First-principles data

Calculations on C5H4Cl2Cu3N3 [P21/m] with r2SCAN+rVV10 yield a V_zz(Cl) of 4.21 ×10²¹ V/m², a (V_xx − V_yy)/V_zz at the Cl site of 0.26, a magnitude of the Cl quadrupole coupling constant of 8.32 MHz and a highest NQR transition frequency for Cl of 4.21 MHz.
Calculations on rhombohedral Sc₄Cu₂AgAl [No. 166] with r²SCAN yield an ε_2^inter(3 eV) of 9.3 and an ε_2^inter(5 eV) of 9.5.
With r²SCAN, we obtain for tetragonal ScIn₂ [No. 141] a CIE L* of 83, a CIELAB a* of 0.00, a b* coordinate in CIELAB colour space of 4 and a C* (CIELAB color) of 4.
Calculations on tetragonal Al₂BiSb [No. 122] with r2SCAN+rVV10 yield a modulus of elasticity in shear of 29.1 GPa, an E of 73.6 GPa, a Poisson coefficient of 0.26, a theoretical density of 5.24 g/cm3, a B of 51.9 GPa and a universal elastic anisotropy index of 0.51.
With r²SCAN, we obtain for La6CoSn2S14 [P3] a mean energy of the filled tin 5s states measured from the valence band edge of -8.50 eV, a Sn 5p electron count per atom (filled states) of 2.0, a S 3p electron count per atom (filled states) of 4.7 and a mean energy of the filled sulfur 3p states measured from the valence band edge of -2.13 eV.
With r2SCAN+rVV10 shifted to the HSE06 gap, we obtain for monoclinic Rb₃Pm₂TmSe₆ [No. 12] a n(589 nm, E ⊥ ab) of 2.31, a refractive index for 589 nm light polarised parallel to the b-axis of 2.47 and an index of refraction along a at a wavelength of 589 nm of 2.47.
With r²SCAN, we obtain for orthorhombic CaZnSi [No. 62] an ε_2^inter(0.5 eV) of 4.9, an ε_2^inter(0.75 eV) of 2.6, an ε_2^inter(1 eV) of 6.2, an ε_2^inter(1.25 eV) of 11, an ε_2^inter(1.5 eV) of 25 and an ε_2^inter(2 eV) of 21.
With r2SCAN+rVV10, we obtain for monoclinic C₂H₈AsNO₃ [No. 4] a VB1–VB2 splitting of 0.00 eV.